Crystal & Space group & System & Functional & Remark & Result \\
\hline
ZrSn3S8 & No. 166 & (0001) in-plane biaxial strain of +0.75% & r2SCAN & - & min. optical phonon freq. at Γ (imag. as negative) 25.80 1/cm \\
MnNiP2 & No. 164 & - & PET-OMat-S (machine-learned potential) & - & bulk elastic modulus 148 GPa \\
HfSnS2Se2 & - & sheet, +1.5% uniaxial strain in its plane, at right angles to a shortest lattice vector & HSE06 & - & calculated band gap 0.2 eV \\
TaNbN2 & No. 174 & - & SevenNet-0 (machine-learned potential) & without LO-TO splitting & highest optical phonon frequency at Γ 596 1/cm \\